Calculated properties

monoclinic zirconia in P21/c, La replacing Zr adjacent to Al replacing Zr, charge -1, spin 1/2, about C1 symmetry, nucleus: Zr with 7 O at 2.08 to 2.22 Å, 3.1 Å from the atom with the most spin | HSE06 hybrid DFT (remark: this charge is never the stable one) | CQ(⁹¹Zr) -21.9 MHz | quadrupolar asymmetry parameter ηQ 0.74 | integrated spin magnetization in the atom's Voronoi volume -0.006 electrons | net s-electron spin within the atom's projector augmented-wave sphere -0.001 electrons | d-orbital spin population in the atom's PAW sphere -0.004 electrons
alpha-cristobalite SiO2 (101) surface carrying 4.9 × 10¹⁴ single silanols/cm², band of the bend of OH bonded to Si (one mode per cell) at the reacting site after the step O-H* + HfCp(NMe2)3 → O-Hf(NMe2)3* + CpH, 1.6 nm² cell | rev-vdW-DF2 (remark: such values missed their lab check in r2SCAN+rVV10; the product may have lower forms) | harmonic normal-mode frequency 1229 cm^-1
MoO(ads) on Mo3Si(110) with Si termination and a precoverage of 14.8 Si/nm², 1.35 nm² cell | optB88-vdW//rev-vdW-DF2 (remark: the same calculation in rev-vdW-DF2 missed its lab check on clean surfaces; the surface itself rearranges; an adsorbed state may be short-lived; the layer has a lower arrangement that the search missed) | formation energy relative to Mo(s), H2O(g) and H2(g) -0.43 eV | coverage-induced change in adsorption energy from the clean surface (positive if weaker) -0.24 eV
a single Ti adatom on bare CoSi2(111), ending in a Si-Co-Si trilayer | r2SCAN+rVV10 | nearest-neighbour distance to Co at the saddle point for the most facile hop 2.10 Å | adatom z coordinate at the saddle point of the easiest hop, with the clean surface's topmost atom at z = 0 1.31 Å | q_Bader(TS), lowest-barrier hop 1.18 e | absolute Hirshfeld spin moment of the adatom at the saddle point of the easiest hop 0.00 μ_B
Si0.5Ge0.5(100) with OH at each dimer's Si site and H at its Ge site, arranged on alternate sides of the dimer row, band of the symmetric Si-C stretch of CH3 bonded to Si (mixed with the symmetric Si-O stretch of O bonded to two Si; the higher in wavenumber of 2 such; one mode per cell) at the reacting site after the step O-H* + SiMe3(NMe2) → O-SiMe3* + HNMe2, 1.2 nm² cell | r2SCAN+rVV10 (remark: one random arrangement of the alloy; the product may have lower forms) | harmonic normal-mode frequency 661 cm^-1
amorphous Ga2O3, O atom (of a hydroxyl; neighbours Ga at 1.89 Å (which has 4 O), Ga at 1.92 Å (4 O); H at 0.973 Å; 0.97 Å from the defect) at interstitial H (charge +1; as a hydroxyl; nearest metals Ga at 2.4 Å, Ga at 2.5 Å, Ga at 2.7 Å, Ga at 3.0 Å and Ga at 3.5 Å) | r2SCAN meta-GGA (remark: not checked against measurements; a learned potential made the glass; includes a lasting rearrangement of the glass; without the cell's charged background, about 0.2 eV higher per unit of positive charge; with the core hole its sign may differ) | initial-state O 1s core-level binding energy shift relative to the O average in the defect-free film 0.89 eV | initial-state oxygen 1s core-electron binding energy minus that of the same atom without the defect 0.92 eV
O vacancy near the interface of amorphous SiO2 on rutile SnO2(101), 1.9 Å into the rutile SnO2 from interface 1, total charge 0, reaction: the O vacancy + H2 → 2 H on its cations | r2SCAN+rVV10 + transition-state theory with a kT/h prefactor (remark: one path at one site in one model; the H2 is bound to the site; not checked against measurements) | common logarithm of the zero-point-corrected back-reaction rate in s⁻¹ at 125 °C -5.8 | common logarithm of the zero-point-corrected back-reaction rate in s⁻¹ at 400 °C 2.1
amorphous In-Zn-O with In:Zn = 1:1, Zn atom (bonded to 4 O; 3.16 Å from the defect) at an O vacancy with one H 3.6 Å away (charge -1; as H on metal; the missing O was bonded to 1 In and 3 Zn; the metals nearest to the vacant site are In at 2.0 Å, Zn at 2.1 Å, In at 2.4 Å, In at 2.6 Å and Zn at 3.1 Å) | HSE06 on r2SCAN geometries (remark: such values missed their lab check; a learned potential made the glass; it may ionize in a larger cell; metals trap two of the electrons, and in HSE06 such forms are almost never as stable as charge +1) | C_Q(⁶⁷Zn) 17.6 MHz
zircon-type hafnium silicate, Ti replacing Hf adjacent to P replacing Si, charge -1, Cs symmetry | PBEsol at r2SCAN's lattice | average distance between the defect P atom and 4 neighboring O atoms 1.547 Å
tetragonal SrTiO3 in I4/mcm, Mn on Ti's site, charge 0, spin 3/2, about C1 symmetry, nucleus: Ti with 6 O at 1.87 to 2.04 Å, 3.87 Å from the atom with the most spin, mean of 3 alike | DD-PBE0 on HSE06 geometries (remark: not checked against measurements; some of the distortion may be the host's own; its structure isn't quite that of the measured centre) | CQ(⁴⁷Ti) 11.0 MHz
aminated monoclinic HfO2(001), with 3.8 bridging NH2 and 3.8 bridging OH per nm², after adsorbing 7.6 HF per nm², reaction HF(g) → HF(surface, split or whole), 1.05 nm² cell | HSE06//r2SCAN+rVV10 (remark: not checked against measurements; a rebuilt layer, which a real surface needn't reach; the starting surface has a lower form) | mean energy of reaction for building up this coverage from zero -1.54 eV | mean reaction energy between 5.7 nm⁻² and this coverage -1.16 eV
W2N (ditungsten nitride) in I41/amd, isolated [110] wire in vacuum, 0.78 nm in diameter,, 24 atoms per repeat, as W16N8 | RPBE on rescaled r2SCAN geometries (remark: not checked against measurements; partly reconstructed from the ideal cut) | E − E_bulk per atom at 0 K 0.877 eV atom⁻¹ | excess energy per unit nominal surface area at 0 K 2.23 J/m2
O dangling bond (backed by one Si) with added H near the interface of amorphous SiO2 on monolayer MoS2, 1.1 Å into the amorphous SiO2 from interface 1 | r2SCAN+rVV10 (remark: one site in one model; a lower structure may be missing; the same calculation in HSE06 missed its lab check) | ΔE of passivation with a H2 molecular reference at EF = E_midgap(1L MoS2), negative = exothermic -1.91 eV
amorphous Ga-Zn-O with Ga:Zn = 1:2, O atom (neighbours Ga at 1.88 Å (which has 4 O), Zn at 1.98 Å (4 O), Zn at 2.00 Å (4 O), Zn at 2.04 Å (4 O)), defect-free, quenched sample 6, 1 eV broadening, energy scale calibrated to ZnO's measured peak | LAK with a full core hole on r2SCAN geometries (remark: not checked against measurements; a learned potential made the glass) | σ_peak (O K-edge absorption, 1st of 3 peaks) 1.27 Mb | peak absorption cross section at the oxygen K edge (2nd peak out of 3) 1.29 Mb | absolute height of the 3rd of 3 oxygen K-edge absorption peaks 0.38 Mb
B-O bond-breaking step in the acid hydrolysis of borosilicate glass by aqueous H3O⁺ (cluster model B(OH)2-OSi(OH)3), 2 further explicit waters, etchant at 1 mol/L, associative path | ωB97M-V/C-PCM//B3LYP-D4 (remark: this method missed its lab check; probably too high, as the hydronium must stay beside the bond) | largest free energy barrier at 25 °C measured from the reactants or any preceding minimum 65.5 kJ/mol | log10 k (Eyring, per bond, k in s⁻¹, 25 °C, 1 M etchant) 1.3
initially bare MgO(100), then modified (O replaced by 2 Cl: 0.7 per nm²), recoil ejection of MgCl from the surface, kick along the outward normal to the group MgCl as a whole with ligands that it shared with its neighbours, which has 4 Mg-O and 3 Cl-Mg bonds to the surface and whose Mg lies 2.45 Å below the highest atom, 1.41 nm² cell at 0 K | r2SCAN meta-GGA | mean Bader charge on the bonded O neighbors before the kick -1.67 e
amorphous Ga-Zn-O with Ga:Zn = 1:5, Zn atom (bonded to 4 O at 1.94 to 2.03 Å) (the higher in coupling of 2 such), defect-free, quenched sample 5 | r2SCAN with semicore states (remark: such values missed their lab check; a learned potential made the glass) | C_Q(⁶⁷Zn) 24.9 MHz
the gas-phase reaction ReMe(CO)5 → ReMe(CO)4 + CO | a collision-limit estimate on CCSD(T)//PBE0-D3(BJ) (remark: not checked against measurements) | log10 of the upper limit to the high-pressure-limit rate constant (s⁻¹) at 200 °C 1.4 | log10 of the upper limit to the high-pressure-limit rate constant (s⁻¹) at 300 °C 4.4 | log10 of the upper limit to the high-pressure-limit rate constant (s⁻¹) at 400 °C 6.4
Hf2Si2O5N2 in non-crystalline form, one Ar atom, at one cell's bottleneck, in a ring of 4 Hf, 1 Si and 5 O atoms, centred 1.85 Å from the nearest atom of the undisturbed glass, closest contact Ar to Hf 2.42 Å | r2SCAN on r2SCAN+rVV10 geometries (remark: not checked against measurements; a learned potential made the glass; bonds of the glass change) | Ea for permeation (highest transition state on the easiest route through the glass vs. the free gas) 4.69 eV | percolation barrier for diffusion through the glass, measured from the deepest site 3.51 eV
reaction NbBr5* + Si* -> NbBr4* + SiBr* on silicon-terminated NbSi2(10-12) precovered with 13.7 Si/nm², 1.53 nm² cell | optB88-vdW//rev-vdW-DF2 (remark: the same calculation in rev-vdW-DF2 missed its lab check on clean surfaces' barriers; the layer has a lower arrangement that the search missed; the surface itself rearranges) | change in apparent activation energy relative to the clean surface, both measured from the gas phase 1.03 eV
wurtzite gallium nitride, interstitial Pt, charge +1, spin 1/2, about C1 symmetry, nucleus: Ga with 4 N at 1.89 to 2.05 Å and 1 Pt at 2.48 Å, 2.48 Å from the atom with the most spin | r2SCAN on HSE06 geometries | nuclear quadrupole coupling constant (NQCC) of gallium-69 -29.7 MHz | integrated spin magnetization in the atom's Voronoi volume 0.002 electrons
orthorhombic lead zirconate, Ag replacing Zr | r2SCAN with HSE06 band edges | lowest charge state that is stable -3 e
bare β-Si3N4(0001), C atom (in C6H17N2Si; bonded to 3 H and N; C-N 1.50 Å; one of 3 alike) of reacted SiMe2(NMe2)2 (split into C6H17N2Si (on N and Si) and H (on N)), coverage 0.67 per nm² | r2SCAN ΔSCF on r2SCAN+rVV10 geometries (remark: not checked against measurements; the surface is metastable, as it has a lower form; other products may be lower) | C 1s BE shift referenced to C attached to 3 H and one N in BDMADMS vapor 0.61 eV | initial-state contribution to ΔEB(C 1s), referenced to the C site with one N and 3 H neighbors in Si(CH3)2[N(CH3)2]2(g) 1.84 eV | core-hole screening component of the C 1s XPS chemical shift (relative to C with 3 H and one N as bonded neighbors in SiMe2(NMe2)2 vapor) -1.23 eV
AbA/CaC/AcA/CbC/BcB-stacked 5-layer MoS2, sites lettered from the bottom, anions in capitals | rev-vdW-DF2 (remark: not checked against measurements; this method probably binds layers somewhat too strongly) | areal binding energy per interlayer interface 22.71 meV/Å^2